We ran r²SCAN on orthorhombic W-Rh-Pt compound W$_2$RhPt in Cmmm, No. 65 and found that its V/N is 15 Å3/atom.